{"compound": "osmium aluminum indium oxide Os2AlInO8", "space_group": "P-1", "method": "optPBE-vdW", "volume [Å³ per atom]": 11.2}
{"compound": "RbMgN3O6", "space_group": "R3", "method": "r²SCAN+D3(BJ)-ATM", "static dielectric constant": 6.5}